Computed values

a-SiO2 (4.1 Si-CH3/nm²), C atom (in a molecule with no bond to the surface; bonded to 3 H and C; one of 2 alike) of intact adsorbed Hf(MeCp)2Me(OMe), adsorbed at an areal density of 0.69/nm² by HSE06 ΔSCF on r2SCAN+rVV10 geometries (remark: not checked against measurements; one small patch, and a learned potential made the glass) → core-level C 1s binding-energy shift (relative to C bonded to 3 H and C in gaseous Hf(MeCp)2Me(OMe)) -1.16 eV
reaction MoCp2Cl2(g) + SiH4(g) → Mo(s) + 2 CpH(g) + SiCl2(g) + H2(g) by rev-vdW-DF2 (remark: this method missed its lab check, putting depositions too far uphill) → electronic reaction energy ΔEr 1.00 eV, reaction free energy at 200 °C with each gas at 1 bar -0.65 eV, reaction free energy at 300 °C with each gas at 1 bar -0.99 eV, reaction free energy at 400 °C with each gas at 1 bar -1.32 eV
non-crystalline In-Zn oxide of metal composition In:Zn = 1:5, O atom (bonded to 1 In and 3 Zn; to 2 In and 3 Zn without the defect; 2.66 Å from the defect) at an O vacancy holding one H (charge +1; as H on metal; the missing O was bonded to 4 Zn; nearest metals Zn at 1.9 Å, Zn at 1.9 Å, Zn at 2.1 Å, Zn at 2.6 Å and Zn at 3.2 Å) by DFT (r2SCAN) (remark: such values missed their lab check; a learned potential made the glass) → ¹⁷O quadrupolar coupling constant C_Q 1.31 MHz, EFG asymmetry parameter η 0.84
reaction of NH2OH with Ge(SiH3)4 in water to give Ge(ONH2)(SiH3)3 and SiH4, in pure water, 1 M undissociated molecules, continuum solvation only by r2SCAN-D4/SMD//B3LYP-D4 (remark: checked against only a few measurements) → ΔrG(25 °C) 23.2 kJ/mol
a single Bi adatom on bare WC(0001), ending in W, unreacted with the surface by RPBE (remark: the same calculation in r2SCAN+rVV10 missed its lab check) → atomic binding energy to the surface, referenced to the atom in vacuum (positive if bound) 3.48 eV
amorphous Ga-Zn oxide (Ga:Zn = 1:2), O atom (bonded to 1 Ga and 3 Zn; 3.18 Å from the defect) at an O vacancy holding one H (charge +1; as H on metal; the missing O was bonded to 1 Ga and 3 Zn; nearest metals Ga at 1.8 Å, Zn at 2.0 Å, Zn at 2.3 Å, Zn at 3.1 Å and Ga at 3.4 Å) by HSE06 on r2SCAN geometries (remark: such values missed their lab check; a learned potential made the glass; includes a lasting rearrangement of the glass) → ¹⁷O quadrupolar coupling constant C_Q -2.32 MHz
NbAl3 (niobium trialuminide) (I4/mmm), vacancy-mediated migration of Ti, replacing aluminum, with an aluminum-site vacancy as its partner by optB86b-vdW on r2SCAN geometries (remark: not checked against measurements) → binding energy of the solute–vacancy pair (positive values mean binding) 0.20 eV
β-Si3N4(0001) slab with 6.0 NH2 and 6.0 NH surface sites per nm², reaction N-SiH(NMe2)2* + NH2 → N-SiH(NMe2)(NMeCH2)* + NH3 (hydrogen abstraction by a radical; following N-H* + SiH(NMe2)3 → N-SiH(NMe2)2* + HNMe2; the grafted Si is bonded to one NH of the surface), calculated in a cell of 1.50 square nanometers by RPBE//r2SCAN+rVV10 (remark: not checked against measurements; no other adsorption site was searched) → energy of adsorption of the unreacted species (exothermic taken as negative) -0.06 eV
monoclinic ZrO2 (P21/c), Ge on Zr's site next to Ta on Zr's site, charge 0, spin 1/2, about C1 symmetry, nucleus: Ta with 7 O at 1.96 to 2.25 Å, part of the defect, 3.89 Å from the atom with the most spin by hybrid DFT (HSE06) (remark: transition-metal guests' couplings missed their lab check; this charge is never the stable one; the PAW potential made test molecules' isotropic parts too large; the isotropic part lacks core polarization; in a test radical the isotropic part was over 25% off the all-electron value) → A_iso(¹⁸¹Ta) -10.4 MHz
elementary step CH2C(O)O* + O* → CHC(O)O* + OH* on Pt(111) by RPBE//rev-vdW-DF2 → activation barrier with respect to the separately adsorbed reactants 1.03 eV
β-ZrF4(100) surface, reaction Zr* + 4 F* + CH3COOH(g) → Zr vacancy + ZrF3(CH3COO)(g) + HF(g) at a top Zr atom (originally bonded to 6 F), simulation cell with a 1.54 nm² cross-section parallel to the surface by HSE06-D3(BJ)//r2SCAN+rVV10 (remark: r2SCAN+rVV10 missed its lab check on which materials etch) → overall reaction energy per atom removed 3.21 eV
HfB2 (hafnium diboride) (P6/mmm), C diffusing interstitially, top of the in-plane migration barrier, (001) plane, 2-fold B-coordinated C, host B off-lattice by DFT (r2SCAN) (remark: rough, from a coarse k-mesh) → relaxation volume 11.1 Å³
non-crystalline Ga-Zn oxide of metal composition Ga:Zn = 5:1, O atom (bonded to 2 Ga and 1 Zn; 2.79 Å from the defect) at interstitial H (charge +1; as a hydroxyl; nearest metals Ga at 2.5 Å, Ga at 2.5 Å, Ga at 2.8 Å, Zn at 3.1 Å and Zn at 3.3 Å) by LAK on r2SCAN geometries (remark: such values missed their lab check; a learned potential made the glass) → ¹⁷O quadrupolar coupling constant C_Q 4.98 MHz
monoclinic gallium oxide, Mg replacing Ga neighboring Sn replacing Ga (MgGa–SnGa), charge +1, spin 1/2, on the Ga site with 6 O at a mean 2.00 Å and the Ga site with 6 O at a mean 2.00 Å, about C1 symmetry, nucleus: O with 3 Ga at 1.84 to 1.96 Å, 3.03 Å from the atom with the most spin by hybrid DFT (HSE06) → PAW-sphere p spin population of the atom 0.020 electrons
anatase (titanium dioxide), Mn replacing Ti (MnTi), charge +1, spin 2, about Cs symmetry, nucleus: O with 1 Mn at 1.88 Å and 2 Ti at 1.95 Å, 1.88 Å from the atom with the most spin by hybrid DFT (HSE06) (remark: a lower, rearranged state exists; a state with opposed spins is lower; the ground state is unsure) → smallest-magnitude principal value of the ¹⁷O hyperfine tensor -0.40 MHz, ¹⁷O HFC principal value Aii (second largest in magnitude) -4.68 MHz, largest-magnitude principal value of the ¹⁷O hyperfine tensor 5.39 MHz, core spin-polarisation contribution to A_iso(¹⁷O) -0.13 MHz
amorphous In-Ga oxide (In:Ga = 2:1), Ga atom (bonded to 5 O at 1.85 to 2.13 Å), defect-free, quenched sample 4 by DFT (r2SCAN) (remark: such values missed their lab check; a learned potential made the glass) → ⁷¹Ga quadrupole coupling C_Q (eQV_zz/h) -13.3 MHz, EFG asymmetry parameter η 0.77
monoclinic hafnium oxide, Mg replacing Hf neighboring an O vacancy defect (MgHf–VO), 3-fold Hf-coordinated O site, mean distance 2.08 Å, total magnetic moment 0 μB for q = +2 and 1 μB for q = +1 by DFT (r2SCAN) (remark: one charge is never the lowest (negative U); one vibration describes it poorly; the host also self-traps holes; from an extrapolated curve; such barriers missed their lab check, and real ones can be far lower) → activation barrier for capture of a hole at charge +1, Marcus model 0.69 eV
Zn-site-doped InGaZnO4 (R3m, La/(La + Zn) = 6.25 at.%, N_La = 7.7×10²⁰ cm⁻³), Ga and Zn ordered into separate layers, periodic impurities in the neutral charge state, lattice vectors from r2SCAN before doping, SOC off by TASK on r2SCAN geometries (remark: not checked against measurements) → Fermi energy measured from the bottom of the conduction band for rigid filling of the undoped host bands with as many electrons 0.918 eV, rigid-band density of states at the Fermi level of the undoped host at the same electron concentration 1.5e+21 per eV per cm³
Ta2N (ditantalum nitride) (P-31m), P diffusing interstitially, in its stable configuration P displaces N and occupies its site, at the highest-energy transition state for 3D diffusion, P coordinated by 6 Ta and 1 N, host N off its regular sites by DFT (r2SCAN) → smallest ħω of the three localized P modes in a rigid host lattice 59 meV, second-lowest of the three local vibrational mode energies of P (host atoms fixed) 62 meV, ħω_max of the three P modes (fixed host) 62 meV
amorphous oxide with a metal composition of In:Ga:Zn = 1:1:2, Ga atom (bonded to 4 O; 2.93 Å from the defect) at an O vacancy holding one H (charge +1; as H on metal; the missing O was bonded to 2 Ga and 1 Zn; nearest metals Ga at 1.8 Å, Zn at 2.2 Å, Ga at 2.9 Å, Zn at 3.1 Å and Zn at 3.2 Å) by DFT (r2SCAN) (remark: such values missed their lab check; a learned potential made the glass; includes a lasting rearrangement of the glass) → ⁷¹Ga quadrupole coupling C_Q (eQV_zz/h) 22.7 MHz, EFG asymmetry parameter η 0.05
surface reaction CoCl2(ads) → CoCl(ads) + Cl(ads) on Co/Si-terminated CoSi(100) initially covered with N(CH3)2 at 3.4 per nm², 1.17 nm² of surface per periodic cell by rev-vdW-DF2 (remark: this method missed its lab check on clean surfaces' barriers) → barrier height from the adsorbed reactant to the transition state 0.42 eV, reverse activation energy relative to the separately adsorbed products 1.07 eV, saddle-point energy with respect to the gaseous reactant -2.95 eV, transition-state destabilisation relative to the clean surface, both energies referenced to the gas (positive = less stable) 0.38 eV
fluorinated bixbyite In2O3(111), with 3.4 F per nm², ligand transfer F* + Ga(NMe2)3 → NMe2* + GaF(NMe2)2, which hands NMe2 to a top In atom (originally bonded to 3 O and 3 F), 1.78 nm² cell by HSE06-D3(BJ)//r2SCAN+rVV10 (remark: not checked against measurements; its electronic state is in doubt) → reaction energy from the separated reactants to the adsorbed products, before desorption -1.32 eV
2H-MoSe2 (P63/mmc), interstitial Pd by DD-RSH-CAM (remark: this charge state isn't settled) → dNN(Pd–Se) at q = +1 2.33 Å
W (tungsten) (Pm-3n), vacancy-mediated migration of Ir, replacing tungsten, with a tungsten-site vacancy as its partner by DFT (r2SCAN) → Bader charge on Ir in the most stable configuration -1.55 e, local magnetic moment on Ir in the most stable configuration 0 Bohr magnetons, relaxation volume in the lowest-energy state -8.9 Å³, shortest Ir-W distance in the lowest-energy state 2.76 Å